B3N4Sb (Imm2), at 3 GPa | r2SCAN+SOC | density of states within about 0.2 eV of the Fermi energy 0.195 states/eV per atom
C4MoNVW3 (Cm), +0.75% uniaxial strain along [100] | r²SCAN | density of states within about 0.2 eV of the Fermi energy 0.147 states/eV per atom | strain-induced change in total energy 1.346 meV per atom | σ_uniaxial (tensile > 0) 5.881 GPa